Calculated properties

When the band of the symmetric C-H stretch of CH3 bonded to In (2 modes per cell) at the reacting site after the step Hf-O-H* + InMe3 → Hf-O-InMe2* + CH4 (earlier: HfCl4 binds at O-H and loses Cl as HCl, then H2O replaces the grafted group's Cl with OH, releasing HCl (three times)) on low-cristobalite SiO2(101) (single-silanol coverage: 4.9 nm⁻²) (computational cell 1.6 nm² in area) is calculated with rev-vdW-DF2 (remark: not checked against measurements; the product may have lower forms), the infrared intensity (per cell, field normal to the surface) is 8.0 km/mol.